formula & space group & method & mean atomic volume [Å³ per atom] \\
\hline
Sr$_2$Zn$_3$Ga & Cm & DFT-r2SCAN & 23.6 \\